DFT results

TmCrO3 in Pnma by r2SCAN+U → formation energy -3.29 eV/atom
TiMn₂S₆ in P-3m1 by r2SCAN+rVV10 → formation energy -1.04 eV/atom
CaReO₄Cl·2H₂O in Cmcm by r²SCAN → formation energy -1.75 eV/atom
NbSe₂Cl₂ in P-1 by r2SCAN+rVV10 → formation energy -1.17 eV/atom